Calculated properties

formula  system  theory  remark  energy required to remove the H atom to a free neutral atom at fixed defect charge +1 [eV]
H at an O vacancy near the interface of SiO₂ with the polar faces of 4H-SiC  2.6 Å into a-SiO₂ from interface 1, SiO₂/4H-SiC(0001) (Si face)  HISS  one site in one model; the carrier is trapped on other atoms nearby; the passivant doesn't stay bonded at the defect; not checked against measurements  3.57